DFT results

* tetragonal SiGeO4 (I41md, No. 109): MACE-MPA-0+D3(BJ) (machine-learned potential) heat of formation -2.38 eV/atom
* monoclinic Cs2KRbS6 (Cm, No. 8): PBE heat of formation -0.83 eV/atom
* rhombohedral LuIn3Al4O12 (R3, No. 146): r2SCAN heat of formation -2.82 eV/atom
* In8Se4TeS3, sheet: PET-OMat-S (machine-learned potential) heat of formation -0.50 eV/atom